Compound, Space group, Theory, Density of states within about 0.4 eV of the Fermi level [states/eV per atom]
AgCu4Hf, "F-43m, no. 216", DFT-PBEsol, 0.441